Calculated properties

According to DFT-HSE06, IrCo2NiGa4(10-10) surface (R-3m) (4.7 Å film) has a theoretical E_gap of 0.00 eV. According to DFT (LDA), In2GaTe3(100) surface (I4/mmm) (8.6 Å film) has a theoretical E_gap of 0.00 eV. At the HISS level, Ag2Te3(001) surface (Immm) (14.9 Å film) shows a theoretical E_gap of 0.00 eV. According to DFT-HSE06, ZrTaO4 (P21/c) has a theoretical E_gap of 0.00 eV.